[PBE0-D3(BJ)//ωB97X-D3(BJ)] gaseous RhBr3⁻, quartet, anion of: rhodium tribromide (remark: a ground state's spin is unsure): doublet–quartet electronic energy gap (ED − EQ) = 0.15 eV
[ωB97M-V//ωB97X-D3(BJ)] gaseous Fe(C2Me2)(CO)3⁺, quartet, cation of: (2-butyne)tricarbonyliron (remark: a ground state's spin is unsure): doublet–quartet electronic energy gap (ED − EQ) = 0.28 eV
[PBE0-D3(BJ)//ωB97X-D3(BJ)] gaseous W(OH)3, name: trihydroxotungsten (remark: a ground state's spin is unsure): doublet–quartet electronic energy gap (ED − EQ) = 0.20 eV
[PBE0-D3(BJ)//ωB97X-D3(BJ)] gaseous RhOCl⁻, quartet, anion of: chlorooxorhodium (remark: the doublet is spin-contaminated, so the true gap may differ much): doublet–quartet electronic energy gap (ED − EQ) = 0.26 eV
[PBE0-D3(BJ)//ωB97X-D3(BJ)] gaseous W(NH2)2⁺, quartet, cation of: diamidotungsten (remark: the doublet is spin-contaminated, so the true gap may differ much): doublet–quartet electronic energy gap (ED − EQ) = 0.45 eV
[PBE0-D3(BJ)//ωB97X-D3(BJ)] gaseous MoO(OMe), name: methoxooxomolybdenum (remark: the doublet is spin-contaminated, so the true gap may differ much): doublet–quartet electronic energy gap (ED − EQ) = 0.60 eV
[B2GP-PLYP-D3(BJ)//ωB97X-D3(BJ)] gaseous RhH2F⁺, quartet, rearranged, cation of: fluorodihydridorhodium (remark: a ground state's spin is unsure): doublet–quartet electronic energy gap (ED − EQ) = 0.16 eV
[PBE0-D3(BJ)//ωB97X-D3(BJ)] gaseous MoCpH2, name: (cyclopentadienyl)dihydridomolybdenum: doublet–quartet electronic energy gap (ED − EQ) = 0.23 eV
[r²SCAN-D4//ωB97X-D3(BJ)] gaseous RhF2, name: rhodium difluoride (remark: the doublet is spin-contaminated, so the true gap may differ much): doublet–quartet electronic energy gap (ED − EQ) = 0.23 eV
[r²SCAN-D4//ωB97X-D3(BJ)] gaseous MoCl2(NCMe)2⁺, quartet, cation of: bis(acetonitrile)dichloromolybdenum: doublet–quartet electronic energy gap (ED − EQ) = 0.33 eV
[r²SCAN-D4//ωB97X-D3(BJ)] gaseous HfCp2⁻, quartet, anion of: bis(cyclopentadienyl)hafnium (remark: more diffuse functions might bind the anion more): doublet–quartet electronic energy gap (ED − EQ) = 0.24 eV
[PBE0-D3(BJ)//ωB97X-D3(BJ)] gaseous TiCp(NMe2)⁻, quartet, anion of: (cyclopentadienyl)(dimethylamido)titanium (remark: the doublet is spin-contaminated, so the true gap may differ much; a ground state's spin is unsure; more diffuse functions might bind the anion more): doublet–quartet electronic energy gap (ED − EQ) = 0.14 eV